With HSE12s, we obtain for Ir2In5 [C2/c] a volume per atom of 20 Å3/atom.
With GLLB-SC, we obtain for NaLi2Rh3S6 [R-3] (+1.6% uniaxial strain along [0001]) a directional harmonic mean hole mass ⟨1/m_h*⟩⁻¹ of 1.490 mₑ.
With SevenNet-0 (machine-learned potential), we obtain for Zn3Sn3Se4Te2 [C2/m] (remark: without LO-TO splitting) a top zone-centre optical mode of 181 1/cm.
With r2SCAN+D3(BJ), we obtain for TeSe3O8 [Pm] (+2% strain along the [010] axis, no transverse cell relaxation) a median optical transition energy of 7.032 eV, a strain energy E_s of 1.985 meV atom⁻¹ and a longitudinal stress in uniaxial tension (+) or compression (−) of 2.593 GPa.